Simulation summary

| Crystal | Space group | System | Theory | Remark | Result | experiment |
|---|---|---|---|---|---|---|
| Sc2YInAl2N6 | P1 | neutral yttrium antisite on the scandium site (Y_Sc) (site 2 of 2), 36-atom cell | DFT (PBE) | - | average outward movement of the atoms coordinating the defect site 0.124 Å; maximum host-atom displacement Δr_max 0.149 Å | - |
| ordered In0.5Al0.5P0.5As0.5 | Cc | (010) surface plane, 12.2 Å film | HSE06@PBE | - | VBM depth below vacuum 5.68 eV | - |
| Y3AlO6 | R3 | aluminum-site zinc (Zn_Al), 1 in 4 | DFT (PBEsol) | - | theoretical largest eigenvalue gap in the neighborhood of the Fermi level 4.218 eV; theoretical electronic gap between occupied and empty levels 0.000 eV | - |
| Sc8P3I3 | P-1 | S substituting for I (site 1 of 2), 1 in 6 | r2SCAN meta-GGA | doubtful: it includes the strain energy of another functional's geometry | ΔE_sub -3.91 eV | - |
| Cu3SbSe4 | I-42m | copper-site zinc (Zn_Cu) (site 1 of 2), 1 in 12 | DFT (PBEsol) | - | electronic density of states near the Fermi level (within about 0.4 eV) 0.381 states/eV per atom | - |
| GaAlN2 | Pmn21 | - | DFT (PBE) | - | theoretical band gap 2.75 eV | - |
| WMo2C3 | P-6m2 | neutral molybdenum vacancy (V_Mo), 24-atom cell | DFT-LDA | - | electronic density of states near the Fermi level (within about 0.4 eV) 0.286 states/eV per atom | - |
| Y3HoN4 | Pm-3m | - | DFT (PBEsol) | - | electronic density of states near the Fermi level (within about 0.4 eV) 0.429 states/eV per atom; spin polarisation near the Fermi level -90.78 %; GH 126.8 GPa; E_Hill 304.3 GPa; Γ-point frequency of the computational cell's topmost phonon branch 438.6 cm⁻¹; highest spin moment of any atom 3.851 μ_B | - |
| ZrO2 | Pca2_1 | (100) surface plane, 7.9 Å film | HSE06@PBE | - | VBM depth below vacuum 8.53 eV | - |
| Na2NiAlF7 weberite | - | - | r2SCAN meta-GGA | - | theoretical largest eigenvalue gap in the neighborhood of the Fermi level 3.354 eV; theoretical electronic gap between occupied and empty levels 3.354 eV | - |
| HgTe | F-43m | (110) surface plane, 11.8 Å film | DFT (PBE) | - | EA 4.53 eV | HgTe (F-43m): electron affinity = 5.5 eV |
| 1T-NbS2 | - | - | rVV10 | - | electronic density of states near the Fermi level (within about 0.4 eV) 0.558 states/eV per atom; Γ-point frequency of the computational cell's topmost phonon branch 376.2 cm⁻¹ | - |
| Sn3Si2 | R-3m | neutral Si vacancy (next to 4 Sn), 30-atom cell | DFT (PBEsol) | - | average outward movement of the atoms coordinating the defect site -0.484 Å; maximum host-atom displacement Δr_max 1.834 Å | - |
| Ta3B2 | - | (100) thin film, about 9 Å thick, with Nb for the outermost Ta | DFT-LDA | - | electronic density of states near the Fermi level (within about 0.2 eV) 0.573 states/eV per atom | - |
| LiSc | P4/nmm | (100) surface plane, 6.4 Å film | DFT (PBEsol) | - | average nearest-neighbor distance 3.001 Å; geometric slab thickness excluding atomic radii 6.264 Å; minimum interatomic distance 2.915 Å | - |
| ThBi2 | P4/nmm | (100) surface plane, 9.0 Å film | r2SCAN meta-GGA | doubtful | electronic density of states near the Fermi level (within about 0.2 eV) 0.543 states/eV per atom | - |
| In3P2Sb | Imm2 | (010) surface, 13.1 Å film | HSE06 hybrid DFT | - | EA 3.96 eV | - |
| ordered GaTe0.5Se0.5 | P3m1 | neutral gallium vacancy (V_Ga) (site 1 of 8), 48-atom cell, from the pure elements | optB88-vdW | doubtful: it includes the strain energy of another functional's geometry | energy of formation 2.60 eV | - |
| Pt3Ni5Ge2Si2 | P3m1 | platinum-site zinc (Zn_Pt) (next to 3 Ge, 3 Ni, 3 Pt and 1 Si), 11.1% Zn | DFT (PBEsol) | - | electronic density of states near the Fermi level (within about 0.4 eV) 0.380 states/eV per atom | - |
| NiCu | P-6m2 | (11-20) surface plane, 6.2 Å film | DFT (PBE) | - | magnetic moment per atom 0.23 μB per atom | - |
| ordered Mg0.5Zn0.5SiO3 | R3 | - | DFT (PBE) | - | GH 94.48 GPa; E_Hill 242.0 GPa; C11 410.4 GPa; C12 142.2 GPa; C13 71.16 GPa; C33 301.9 GPa | - |
| AgCu2Al2 | R3m | aluminum-site mercury (Hg_Al) (next to 3 Ag, 6 Al and 3 Cu), 1 in 14 | DFT (PBE) | - | lattice parameter a 2.841 Å; c-axis length 31.99 Å; average nearest-neighbor distance at the 12-coordinate dopant site 2.866 Å; change in average atomic volume 1.404 % | - |
| InGaAlP3 | P3m1 | (11-20) surface plane, 4.0 Å film | HSE06@PBE | - | VBM depth below vacuum 6.14 eV | - |
| Si7Ge6Sn | Cm | neutral interstitial hydrogen (H_i), 42-atom cell | DFT (PBEsol) | - | maximum host-atom displacement Δr_max 0.372 Å | - |
| W2MoS3Se3 | Cm | - | PBE+D3(BJ) | - | ΔEf -0.79 eV atom⁻¹ | - |
| RhAuPb4 | I422 | (100) surface plane, 7.1 Å film | DFT-LDA | - | work function φ 3.70 eV | - |
| HfZrO4 | Cmmm | (100) surface, 10.3 Å film | HSE06 hybrid DFT | - | EA 3.87 eV | - |
| Bi3SbSeTe5 | Cm | - | MACE-MPA-0+D3(BJ) (machine-learned potential) | - | bulk modulus 35 GPa | - |
| NbWSe4 | P-6m2 | tungsten-site molybdenum (Mo_W), 1 in 4 | MACE-MPA-0 (machine-learned potential) | doubtful: it includes the strain energy of another functional's geometry | ΔE_sub -0.29 eV | - |
| TiNbRu4Al2 | R-3m | - | SevenNet-l3i5 (machine-learned potential) | - | GH 61.92 GPa; E_Hill 168.6 GPa; C11 291.7 GPa; C12 165.9 GPa; C13 152.6 GPa; C33 304.8 GPa | - |
| SnO | Pmn2_1 | - | PBE+D3(BJ) | - | ΔEf -1.28 eV atom⁻¹ | SnO (P4/nmm): formation enthalpy = -1.484 eV/atom (298 K) |
| InAlN2 | P3m1 | (11-20) surface, 5.0 Å film | DFT (PBEsol) | - | EA 4.45 eV | - |